Relaxed structures from a DFT study of a Ga vacancy near the interface of SiO2 on GaN(1-100)

They can include metastable forms and reference structures, such as a clean host or a free molecule. Learned potentials proposed many of the starting structures, and made any amorphous part.

A periodic cell (Ga79H4N80O70Si35, net moment 3 μB), relaxed in r2SCAN:
268
Lattice="12.7344 0 0 0 10.3688 0 -0.7418 0.9081 25.2844" pbc="T T T"
N 10.9 4.902 0.46
N 1.457 10.105 0.466
Ga 1.498 2.872 0.6
N 1.42 4.802 0.639
N 4.578 4.878 0.61
Ga 1.362 8.115 0.596
N 10.756 9.752 0.649
N 7.711 4.627 0.679
Ga 7.744 8.032 0.679
Ga 12.366 0.524 0.786
Ga 4.612 2.917 0.787
Ga 10.931 7.86 0.768
Ga 4.543 8.105 0.786
N 7.705 10.005 0.85
N 4.613 10.057 0.774
Ga 7.724 2.729 0.942
Ga 12.527 5.429 1.509
Ga 2.941 0.319 1.647
N 0.003 2.183 1.648
Ga 9.318 5.366 1.577
Ga 2.979 5.535 1.586
Ga 6.168 5.459 1.644
N 12.583 7.38 1.627
Ga 9.357 0.131 1.73
N 3.011 2.271 1.664
N 9.302 7.301 1.674
N 6.159 7.403 1.664
N 2.912 7.477 1.652
Ga 6.147 0.28 1.801
N 6.113 2.223 1.824
N 9.219 2.044 1.904
N 2.98 4.839 3.418
N 9.355 4.782 3.441
N 12.52 4.784 3.366
Ga 12.549 8.087 3.443
N 12.533 9.998 3.442
Ga 12.529 2.825 3.458
Ga 2.975 2.879 3.491
N 6.161 4.821 3.482
Ga 6.163 8.022 3.515
Ga 9.351 7.971 3.508
Ga 2.939 8.061 3.492
N 2.967 10.016 3.463
Ga 6.156 2.869 3.604
Ga 9.394 2.852 3.609
N 9.35 9.923 3.553
N 6.156 9.972 3.583
Ga 1.367 5.453 4.348
Ga 10.996 0.221 4.383
Ga 1.338 0.26 4.359
Ga 4.537 0.268 4.434
N 1.388 2.227 4.396
N 10.982 2.192 4.44
Ga 7.766 5.437 4.402
Ga 10.967 5.438 4.359
Ga 4.551 5.467 4.394
N 1.373 7.396 4.421
N 4.544 7.412 4.412
N 7.751 7.377 4.436
N 10.97 7.376 4.401
Ga 7.772 0.236 4.458
N 4.545 2.225 4.451
N 7.77 2.199 4.47
Ga 1.383 2.849 6.232
N 1.378 4.806 6.2
N 4.568 4.813 6.232
N 7.772 4.798 6.24
N 10.953 4.796 6.211
Ga 10.969 8.027 6.243
N 1.394 9.992 6.228
N 10.953 9.977 6.25
Ga 7.775 2.846 6.297
Ga 10.964 2.84 6.265
Ga 4.562 2.858 6.271
Ga 1.385 8.04 6.253
Ga 4.553 8.036 6.261
Ga 7.763 8.025 6.272
N 4.556 9.987 6.258
N 7.764 9.976 6.284
Ga 2.963 5.449 7.144
N -0.192 2.201 7.176
N 2.97 2.211 7.158
N 6.168 2.208 7.171
N 9.37 2.205 7.197
Ga -0.2 5.441 7.158
Ga 6.171 5.444 7.151
Ga 9.373 5.435 7.16
N -0.184 7.392 7.212
N 2.968 7.399 7.208
N 6.151 7.393 7.172
N 9.374 7.385 7.163
Ga -0.189 10.61 7.163
Ga 2.963 10.623 7.168
Ga 6.155 10.62 7.163
Ga 9.374 10.615 7.17
Ga -0.202 2.842 9.001
Ga 2.979 2.848 8.979
Ga 9.366 2.844 9.037
Ga 6.181 2.852 8.999
N -0.205 4.8 9.004
N 2.968 4.806 8.978
N 6.182 4.804 8.987
N 9.372 4.794 9.002
Ga 6.152 8.03 9.011
Ga 9.386 8.028 8.994
N -0.187 9.974 9.004
N 2.975 9.981 9
N 6.157 9.979 8.989
N 9.368 9.983 9.006
Ga -0.164 8.026 9.065
Ga 2.97 8.036 9.064
N 1.393 2.183 9.88
N 4.584 2.195 9.876
Ga 7.78 5.419 9.925
Ga 1.384 5.461 9.922
Ga 4.574 5.452 9.876
N 7.775 7.372 9.862
Ga 1.397 10.586 9.95
Ga 4.565 10.604 9.918
Ga 7.752 10.634 9.881
Ga 10.966 10.617 9.924
N 7.759 2.221 9.955
N 10.956 2.209 9.966
Ga 10.946 5.419 9.964
N 4.563 7.401 9.99
N 10.967 7.374 9.96
N 1.416 7.405 10.091
Ga 7.787 8.049 11.647
Ga 1.409 2.869 11.658
Ga 4.582 2.856 11.672
N 1.377 4.831 11.736
N 4.585 4.812 11.677
N 4.549 9.969 11.74
N 7.74 9.992 11.683
N 10.973 9.962 11.743
Ga 7.743 2.845 11.813
Ga 10.974 2.849 11.81
N 7.796 4.786 11.776
N 10.92 4.798 11.823
Ga 10.974 8.012 11.781
N 1.408 9.936 11.777
Ga 4.59 8.035 11.855
Ga 1.426 8.015 12.027
N 2.988 2.237 12.544
Ga 3.007 5.42 12.647
Ga 6.17 5.394 12.649
N 6.268 7.349 12.619
Ga 9.345 10.592 12.604
N -0.12 2.146 12.65
N 6.127 2.151 12.724
N 9.361 2.158 12.664
N 9.332 7.437 12.652
Ga -0.178 10.542 12.723
Ga 2.983 10.622 12.738
Ga 6.153 10.556 12.675
Ga -0.199 5.359 12.773
Ga 9.336 5.456 12.791
N -0.23 7.311 12.914
N 3.115 7.366 13.117
H 9.367 2.43 13.651
Si 2.966 2.886 14.183
O 6.038 4.428 14.181
O 2.958 4.472 14.16
O 6.097 9.552 14.202
O 9.193 9.785 14.203
H 2.901 10.301 14.217
Si 0.105 2.755 14.286
Si 5.824 2.855 14.328
O -0.204 4.325 14.286
Si 6.384 7.98 14.268
Si 9.232 8.187 14.265
O -0.188 9.584 14.287
Si 12.166 8.049 14.524
O 9.255 5.104 14.574
O 1.587 2.354 14.841
O 4.345 2.37 14.84
Si 3.645 7.455 14.895
O 7.84 7.633 14.912
O 5.23 7.077 14.956
O 10.616 7.742 14.95
O 11.834 1.821 15.122
O 6.779 2.194 15.422
O 3.68 8.896 15.677
O 0.169 7.314 15.755
O 2.88 6.423 15.874
Si 9.239 4.649 16.109
O 10.069 3.269 16.203
Si 11.223 2.234 16.545
O 7.79 4.211 16.68
Si 7.186 2.734 16.892
O 9.807 5.668 17.225
O 10.641 0.917 17.267
Si 3.894 9.161 17.275
O 8.073 1.491 17.368
Si 0.108 7.539 17.372
O -0.395 2.944 17.464
Si 2.801 6.399 17.505
O 0.428 9.116 17.532
O 2.806 10.312 17.624
O 6.065 2.951 18.022
O 1.253 6.549 17.953
O 3.608 7.723 17.986
O 5.295 9.616 17.974
Si 9.334 1.04 18.212
O 3.44 5.09 18.209
O 11.493 7.266 18.205
Si 1.425 10.013 18.414
Si 10.145 6.457 18.584
O 0.717 1.001 18.854
Si 0.311 2.552 18.862
O 9.07 9.992 18.861
O 1.574 3.493 19.012
O 8.905 7.428 18.972
O 9.594 2.225 19.285
Si 3.032 4.006 19.359
Si 5.633 2.532 19.516
O 4.035 2.749 19.475
Si 5.639 9.819 19.573
O 1.809 9.123 19.684
O 6.021 1.001 19.827
Si 8.557 8.784 19.773
O 10.406 5.553 19.931
O 6.949 8.933 19.997
O 12.056 2.81 20.103
O 4.33 9.508 20.499
Si 10.593 2.319 20.554
O 6.337 3.415 20.694
O 3.023 4.656 20.833
O 3.222 7.207 20.817
Si 2.902 8.774 20.799
O 10.69 0.83 21.143
O 8.108 5.33 21.138
O 9.462 8.842 21.139
O 5.402 5.811 21.167
Si 9.704 5.038 21.306
O 9.97 3.452 21.522
Si 6.621 4.787 21.502
Si 3.804 5.889 21.491
O -0.623 8.941 21.705
Si 10.679 9.716 21.784
O 2.092 9.116 22.147
O 10.335 5.728 22.675
Si 0.6 9.296 22.754
O 0.338 10.901 23.02
O 6.614 4.686 23.13
O 3.457 5.854 23.084
O 10.439 9.979 23.355
O 2.701 0.945 23.726
O 8.289 11.17 23.732
O 5.497 11.161 23.848
O 8.258 6.565 23.885
Si 1.162 1.337 24.137
Si 9.848 6.387 24.069
O 5.632 6.851 24.113
O 0.523 8.475 24.142
Si 6.873 5.846 24.223
Si 9.845 11.186 24.232
O 0.922 2.914 24.292
Si 4.036 6.667 24.345
O 10.799 2.095 24.406
Si 6.937 1.238 24.507
Si 4.074 1.352 24.451
O 4.132 2.948 24.525
O 10.481 7.791 24.486
O 3.483 8.149 24.5
H 7.145 8.731 24.458
O 7.083 2.808 24.655
H 0.682 6.098 24.975

A periodic cell (Ga79H4N80O70Si35, charge +2, net moment 1 μB), relaxed in r2SCAN:
268
Lattice="12.7344 0 0 0 10.3688 0 -0.7418 0.9081 25.2844" pbc="T T T"
N 10.92 5.472 0.381
N 1.509 10.011 0.546
Ga 1.444 2.787 0.586
N 1.413 4.723 0.633
N 4.561 4.811 0.636
Ga 1.441 8.017 0.561
N 10.869 9.699 0.582
N 7.754 4.55 0.69
Ga 4.591 2.872 0.802
Ga 7.643 7.935 0.754
Ga 4.549 8.037 0.812
N 4.655 9.999 0.801
N 11.321 2.316 0.911
Ga 10.928 7.609 0.919
N 7.688 9.915 0.932
Ga 7.769 2.656 0.976
N 12.548 2.093 1.548
Ga 9.33 5.37 1.54
Ga 12.545 5.424 1.462
Ga 12.551 10.398 1.453
Ga 2.972 5.459 1.602
N 12.658 7.386 1.641
Ga 3.008 0.259 1.677
N 2.973 2.209 1.654
Ga 6.153 5.38 1.662
N 6.107 7.316 1.739
N 9.222 7.331 1.745
N 2.921 7.4 1.666
Ga 9.384 10.24 1.673
N 6.136 2.169 1.816
Ga 6.144 0.232 1.859
N 12.498 4.745 3.312
N 9.341 4.737 3.386
N 2.959 4.783 3.425
N 12.518 9.945 3.353
Ga 2.951 2.832 3.489
Ga 9.286 2.805 3.517
Ga 12.49 2.8 3.451
N 6.141 4.763 3.491
Ga 2.934 7.998 3.507
Ga 12.557 7.988 3.482
N 9.353 9.929 3.522
N 2.961 9.957 3.476
Ga 6.124 2.823 3.61
Ga 9.307 7.939 3.572
Ga 6.128 7.965 3.569
N 6.138 9.916 3.616
N 10.901 2.158 4.336
Ga 1.351 5.4 4.348
Ga 10.945 5.384 4.342
Ga 1.357 0.223 4.37
Ga 10.965 0.203 4.384
N 1.336 2.178 4.355
N 4.514 2.174 4.439
Ga 4.531 5.416 4.414
Ga 7.743 5.392 4.405
N 1.363 7.349 4.432
N 10.954 7.338 4.389
N 4.514 7.358 4.441
Ga 4.523 0.219 4.47
Ga 7.745 0.204 4.47
N 7.739 2.155 4.452
N 7.727 7.334 4.469
Ga 1.351 2.813 6.223
Ga 10.911 2.811 6.232
N 1.351 4.764 6.181
N 4.547 4.769 6.235
N 7.751 4.759 6.229
N 10.925 4.76 6.178
N 10.942 9.942 6.204
N 1.358 9.951 6.197
Ga 4.535 2.818 6.276
Ga 7.747 2.813 6.299
Ga 1.369 7.994 6.276
Ga 4.528 7.993 6.293
Ga 7.735 7.985 6.31
Ga 10.951 7.984 6.259
N 4.532 9.944 6.272
N 7.751 9.937 6.274
N 2.933 2.172 7.135
N 12.495 2.169 7.123
Ga 2.939 5.409 7.149
N 6.143 2.171 7.158
N 9.344 2.168 7.169
Ga 6.148 5.405 7.167
Ga 9.347 5.401 7.162
Ga 12.509 5.404 7.152
N -0.208 7.355 7.203
N 2.941 7.36 7.214
N 6.127 7.353 7.185
N 9.359 7.351 7.161
Ga 2.936 10.587 7.173
Ga 6.135 10.584 7.176
Ga 9.354 10.581 7.167
Ga 12.52 10.582 7.16
Ga -0.239 2.816 8.978
Ga 2.947 2.817 8.975
Ga 6.151 2.821 9.005
Ga 9.332 2.816 9.03
N -0.231 4.771 8.979
N 2.943 4.772 8.967
N 6.159 4.772 8.992
N 9.344 4.764 8.989
Ga 6.128 7.996 9.033
Ga 9.364 7.997 9.007
N -0.215 9.946 8.979
N 6.135 9.946 8.985
N 2.945 9.95 8.989
N 9.345 9.952 8.983
Ga -0.186 7.998 9.072
Ga 2.945 8.006 9.08
N 1.352 2.159 9.849
N 4.551 2.166 9.862
N 7.73 2.194 9.947
N 10.923 2.182 9.931
Ga 1.36 5.437 9.916
Ga 4.544 5.423 9.887
Ga 7.759 5.388 9.944
N 7.756 7.34 9.863
Ga 1.368 10.564 9.942
Ga 4.539 10.576 9.919
Ga 7.729 10.607 9.882
Ga 10.938 10.592 9.913
Ga 10.923 5.396 9.953
N 10.947 7.349 9.951
N 4.538 7.372 9.991
N 1.389 7.381 10.082
Ga 1.363 2.857 11.639
Ga 4.54 2.832 11.671
N 1.353 4.819 11.717
N 4.549 4.788 11.682
Ga 7.768 8.022 11.655
N 4.523 9.945 11.732
N 10.941 9.94 11.719
N 7.715 9.966 11.673
Ga 7.703 2.821 11.824
Ga 10.931 2.837 11.78
N 7.778 4.762 11.795
N 10.901 4.783 11.793
Ga 10.957 7.993 11.781
N 1.376 9.919 11.755
Ga 4.566 8.011 11.866
Ga 1.408 8.002 12.034
N 2.936 2.212 12.514
N -0.179 2.135 12.607
N 9.329 2.135 12.639
N 6.246 7.323 12.616
N 9.32 7.415 12.648
Ga 9.32 10.57 12.598
N 6.081 2.129 12.724
Ga 2.974 5.401 12.673
Ga 6.137 5.37 12.657
Ga -0.211 10.539 12.691
Ga 6.128 10.536 12.672
Ga 2.949 10.603 12.724
Ga -0.222 5.361 12.755
Ga 9.339 5.438 12.801
N -0.246 7.315 12.913
N 3.095 7.362 13.12
H 9.363 2.405 13.626
Si 0.018 2.75 14.243
Si 2.875 2.844 14.166
O 2.863 4.432 14.169
O 5.96 4.404 14.18
O 6.1 9.531 14.193
O 9.162 9.764 14.192
H 2.865 10.257 14.196
Si 5.738 2.831 14.332
O -0.189 4.334 14.25
Si 6.377 7.958 14.267
Si 9.222 8.169 14.264
O -0.234 9.62 14.267
Si 12.154 8.078 14.521
O 9.502 5.07 14.573
O 1.487 2.266 14.768
O 4.257 2.329 14.815
Si 3.636 7.495 14.908
O 7.834 7.586 14.896
O 10.613 7.748 14.948
O 5.21 7.08 14.959
O 11.602 1.951 15.055
O 6.664 2.176 15.447
O 3.699 8.939 15.697
O 0.195 7.41 15.761
O 2.86 6.467 15.874
Si 9.368 4.787 16.149
O 7.89 4.231 16.463
Si 11.378 2.383 16.596
O 10.4 3.637 16.625
Si 7.294 2.788 16.796
O 8.347 1.63 17.101
O 0.083 2.808 17.182
O 9.599 5.971 17.23
Si 3.913 9.215 17.298
Si 0.139 7.636 17.377
O 10.832 1.165 17.509
Si 2.805 6.46 17.506
O 0.466 9.208 17.575
O 2.838 10.369 17.678
O 1.26 6.618 17.965
O 3.614 7.777 17.997
O 5.311 9.655 18.023
O 6.355 3.003 18.077
Si 9.385 1.248 18.231
O 3.494 5.17 18.19
O 11.502 7.378 18.17
Si 1.466 10.073 18.488
Si 10.124 6.656 18.583
Si 0.466 2.603 18.735
O 8.969 10.209 18.822
O 0.802 1.056 19.03
O 1.707 3.52 19.05
O 8.969 7.66 19.095
Si 3.161 4.056 19.323
O 9.41 2.422 19.369
O 4.197 2.832 19.365
Si 5.778 2.585 19.509
Si 5.644 9.88 19.618
O 11.991 3.149 19.65
O 1.839 9.127 19.732
Si 8.561 9.028 19.812
O 6.069 1.049 19.857
O 10.418 5.742 19.92
O 6.959 9.028 20.089
Si 10.674 2.598 20.374
O 4.337 9.581 20.561
O 6.43 3.437 20.74
O 11.06 1.066 20.756
O 3.172 4.656 20.819
O 3.35 7.226 20.85
Si 2.944 8.775 20.83
O 8.183 5.376 21.234
O 9.489 9.261 21.158
Si 9.803 5.244 21.328
O 5.504 5.823 21.345
O 10.248 3.681 21.522
Si 3.884 5.89 21.525
Si 6.72 4.773 21.576
Si 10.827 10.089 21.585
O 12.086 9.055 21.686
O 2.094 9.024 22.196
O 10.339 6.117 22.671
Si 0.595 9.255 22.741
O 3.411 5.814 23.096
O 10.6 10.745 23.071
O 0.401 10.846 23.072
O 6.756 4.555 23.217
O 2.72 0.921 23.809
O 8.156 10.596 23.84
O 8.164 6.69 23.885
O 5.547 11.186 23.896
Si 9.756 6.806 24.018
O 0.373 8.409 24.122
Si 1.17 1.276 24.201
Si 6.892 5.79 24.239
O 5.598 6.716 24.152
O 9.921 8.518 24.224
Si 9.67 10.196 24.197
O 0.843 2.835 24.295
Si 4.003 6.592 24.363
Si 4.109 1.329 24.492
O 3.474 8.086 24.532
H 6.872 8.623 24.544
Si 6.999 1.079 24.58
O 4.2 2.924 24.551
O 7.522 2.584 24.826
H 0.689 5.978 24.954
O 10.633 3.686 25.093

A periodic cell (Ga79H4N80O70Si35, charge +1), relaxed in r2SCAN:
268
Lattice="12.7344 0 0 0 10.3688 0 -0.7418 0.9081 25.2844" pbc="T T T"
N 10.918 5.485 0.357
Ga 1.521 2.771 0.647
Ga 1.425 8.007 0.574
N 10.805 9.732 0.612
N 1.498 9.991 0.555
N 7.779 4.485 0.706
N 1.407 4.695 0.66
N 4.563 4.786 0.652
Ga 4.654 2.845 0.827
Ga 7.661 7.939 0.771
Ga 4.556 8.011 0.819
N 4.638 9.974 0.809
N 11.503 2.725 0.93
Ga 10.899 7.647 0.937
N 7.677 9.904 0.934
Ga 7.932 2.561 1.084
Ga 12.508 0.074 1.4
Ga 9.343 5.342 1.536
Ga 12.511 5.402 1.456
N 12.55 2.073 1.595
Ga 2.977 5.442 1.615
N 12.639 7.375 1.635
Ga 9.327 0.1 1.711
Ga 3.002 0.227 1.688
N 3.015 2.18 1.687
Ga 6.187 5.343 1.658
N 6.112 7.288 1.741
N 2.917 7.381 1.667
N 6.171 2.149 1.821
N 9.214 7.293 1.754
Ga 6.139 0.22 1.859
N 12.502 4.749 3.322
N 12.515 9.95 3.331
Ga 9.294 2.711 3.377
N 9.348 4.692 3.378
N 2.962 4.769 3.438
Ga 2.965 2.818 3.514
Ga 12.502 2.805 3.456
N 6.147 4.741 3.496
Ga 2.934 7.983 3.509
Ga 12.549 7.99 3.469
N 2.958 9.94 3.489
N 9.341 9.905 3.533
Ga 6.145 2.795 3.611
Ga 6.136 7.941 3.565
Ga 9.302 7.944 3.556
N 6.136 9.893 3.621
N 10.907 2.147 4.331
Ga 1.345 5.396 4.345
Ga 10.929 5.365 4.328
Ga 1.344 0.215 4.359
Ga 10.959 0.194 4.37
N 1.346 2.17 4.371
Ga 4.544 5.399 4.41
Ga 7.769 5.358 4.389
N 1.357 7.345 4.43
N 4.515 7.342 4.443
N 10.95 7.327 4.384
Ga 4.528 0.203 4.469
Ga 7.747 0.194 4.473
N 7.757 2.14 4.46
N 4.527 2.157 4.452
N 7.731 7.308 4.469
Ga 1.351 2.804 6.223
Ga 10.903 2.796 6.201
N 7.754 4.746 6.23
N 10.925 4.75 6.177
N 1.352 4.757 6.185
N 4.548 4.757 6.239
Ga 10.948 7.973 6.242
N 1.354 9.943 6.196
N 10.942 9.931 6.203
Ga 4.543 2.805 6.278
Ga 7.757 2.796 6.277
Ga 1.365 7.988 6.268
Ga 4.529 7.981 6.287
Ga 7.736 7.968 6.297
N 4.531 9.931 6.278
N 7.746 9.92 6.283
N 2.935 2.164 7.141
N 12.489 2.163 7.123
Ga 2.939 5.401 7.142
Ga 12.504 5.394 7.142
Ga 12.515 10.577 7.15
N 6.15 2.162 7.164
N 9.347 2.156 7.173
Ga 6.154 5.392 7.158
Ga 9.348 5.388 7.152
N -0.21 7.347 7.202
N 6.126 7.341 7.186
N 9.36 7.34 7.161
N 2.938 7.352 7.213
Ga 2.933 10.579 7.164
Ga 6.137 10.575 7.172
Ga 9.354 10.57 7.157
Ga -0.243 2.81 8.966
Ga 2.946 2.811 8.97
Ga 6.153 2.814 8.997
Ga 9.333 2.808 9.018
N -0.232 4.766 8.979
N 2.942 4.767 8.968
N 6.158 4.766 8.993
N 9.344 4.757 8.989
Ga 6.127 7.989 9.024
Ga 9.363 7.989 8.995
N -0.217 9.941 8.977
N 2.942 9.945 8.988
N 6.132 9.938 8.988
N 9.344 9.944 8.983
Ga -0.19 7.992 9.06
Ga 2.943 8 9.071
N 1.349 2.156 9.85
N 4.551 2.162 9.863
N 7.732 2.188 9.947
N 10.922 2.177 9.932
Ga 1.358 5.432 9.909
Ga 4.544 5.418 9.879
Ga 7.759 5.382 9.935
Ga 10.921 5.39 9.946
N 7.756 7.335 9.862
N 10.945 7.343 9.949
Ga 1.365 10.56 9.933
Ga 4.537 10.571 9.912
Ga 7.728 10.601 9.874
Ga 10.935 10.587 9.905
N 4.535 7.367 9.99
N 1.387 7.377 10.08
Ga 1.36 2.854 11.634
Ga 7.766 8.02 11.648
Ga 4.538 2.83 11.664
N 1.351 4.817 11.717
N 4.546 4.787 11.68
N 4.52 9.943 11.73
N 10.939 9.938 11.716
N 7.713 9.963 11.671
Ga 7.703 2.817 11.815
Ga 10.928 2.834 11.774
N 7.777 4.76 11.794
N 10.9 4.781 11.794
Ga 10.953 7.991 11.772
N 1.374 9.917 11.752
Ga 4.564 8.009 11.857
Ga 1.404 7.999 12.021
N 2.934 2.212 12.515
N -0.182 2.134 12.611
N 9.327 2.132 12.639
Ga 6.136 5.368 12.649
N 6.244 7.322 12.615
N 9.317 7.414 12.645
Ga 9.318 10.568 12.591
N 6.079 2.128 12.719
Ga -0.224 5.36 12.749
Ga 2.973 5.4 12.669
Ga -0.214 10.538 12.683
Ga 6.125 10.534 12.665
Ga 2.946 10.601 12.718
Ga 9.336 5.436 12.795
N -0.248 7.315 12.909
N 3.093 7.362 13.118
H 9.36 2.402 13.625
Si 0.017 2.751 14.243
Si 2.876 2.844 14.163
O 2.865 4.432 14.168
O 5.956 4.405 14.177
O 6.098 9.532 14.19
O 9.162 9.764 14.189
H 2.859 10.26 14.191
Si 5.738 2.831 14.322
O -0.189 4.336 14.25
Si 6.374 7.959 14.262
Si 9.22 8.168 14.258
O -0.241 9.623 14.263
Si 12.15 8.08 14.512
O 9.491 5.077 14.573
O 1.487 2.271 14.772
O 4.259 2.33 14.814
Si 3.632 7.499 14.901
O 7.831 7.588 14.893
O 10.61 7.747 14.945
O 5.207 7.085 14.96
O 11.602 1.959 15.064
O 6.675 2.18 15.432
O 3.692 8.943 15.694
O 0.193 7.419 15.756
O 2.854 6.473 15.87
Si 9.359 4.8 16.149
O 7.881 4.242 16.467
Si 11.373 2.398 16.601
O 10.395 3.652 16.625
Si 7.282 2.798 16.789
O 8.336 1.647 17.113
O 0.076 2.822 17.193
O 9.586 5.985 17.229
Si 3.905 9.22 17.295
Si 0.131 7.648 17.37
O 10.822 1.184 17.517
Si 2.797 6.468 17.501
O 0.458 9.221 17.569
O 2.829 10.375 17.673
O 6.316 3.008 18.048
O 1.252 6.631 17.959
O 3.61 7.781 17.993
O 5.301 9.665 18.019
Si 9.377 1.27 18.244
O 3.479 5.174 18.182
O 11.491 7.394 18.156
Si 1.459 10.079 18.488
Si 10.114 6.675 18.581
Si 0.456 2.611 18.746
O 8.961 10.229 18.829
O 0.798 1.062 19.032
O 1.695 3.53 19.061
O 8.961 7.683 19.088
Si 3.148 4.072 19.328
O 9.401 2.447 19.375
O 4.182 2.846 19.372
Si 5.766 2.604 19.498
Si 5.632 9.897 19.615
O 11.982 3.153 19.662
O 1.835 9.125 19.723
O 6.06 1.067 19.842
Si 8.551 9.046 19.818
O 10.417 5.767 19.915
O 6.947 9.045 20.083
Si 10.659 2.619 20.392
O 4.322 9.604 20.553
O 6.435 3.467 20.705
O 11.033 1.087 20.778
O 3.157 4.686 20.815
Si 2.932 8.794 20.839
O 3.347 7.249 20.874
O 8.177 5.408 21.206
O 9.471 9.277 21.163
Si 9.794 5.283 21.329
O 5.496 5.836 21.332
O 10.239 3.717 21.524
Si 3.881 5.905 21.538
Si 6.721 4.793 21.565
Si 10.799 10.11 21.615
O 12.062 9.078 21.695
O 2.071 9.059 22.19
O 10.327 6.167 22.657
Si 0.573 9.275 22.752
O 3.414 5.803 23.103
O 10.564 10.763 23.093
O 0.367 10.864 23.084
O 6.763 4.545 23.188
O 2.683 0.914 23.819
O 8.114 10.603 23.824
O 8.152 6.663 23.885
O 5.498 11.14 23.893
Si 9.738 6.836 24.023
O 0.37 8.414 24.121
Si 1.14 1.269 24.232
O 5.606 6.662 24.179
O 9.882 8.549 24.234
Si 9.623 10.232 24.226
O 0.795 2.83 24.347
Si 6.905 5.733 24.267
Si 4.013 6.562 24.384
Si 4.078 1.306 24.502
O 3.486 8.059 24.535
Si 6.95 1.071 24.579
O 4.152 2.901 24.553
H 6.867 8.596 24.564
O 7.405 2.589 24.78
H 0.692 5.93 24.973
O 10.442 3.16 25.156
